Q: What does DFT-HSE06 give for BaSb2Te4 in Cmcm?
A: The theoretical band-gap energy is 0.42 eV.

Task: estimate the DFT-HSE06 result for bandylite (Cu[B(OH)4]Cl).
Answer: theoretical band-gap energy 4.03 eV

Q: What does DFT-HSE06 give for Ag2CdSBr2 in Cmc21?
A: The theoretical band-gap energy is 2.19 eV.

Q: What does r²SCAN+U give for monoclinic Ca3Cu3(PO4)4 in P21/c?
A: The theoretical band-gap energy is 2.24 eV.

Task: estimate the DFT-r2SCAN result for trigonal CaIrAsO6 in P-31c.
Answer: theoretical band-gap energy 0.17 eV

Q: What does DFT-r2SCAN give for tetragonal BaRh2Ga2 intermetallic in I4/mmm?
A: The theoretical band-gap energy is 0.00 eV.

Q: What does DFT-HSE06 give for monoclinic sodium holmium chloride (NaHoCl4) in P2/c (remark: 4f levels left out)?
A: The theoretical band-gap energy is 6.19 eV.

Task: estimate the r²SCAN+rVV10 result for orthorhombic GePSe in Pnna.
Answer: theoretical band-gap energy 1.69 eV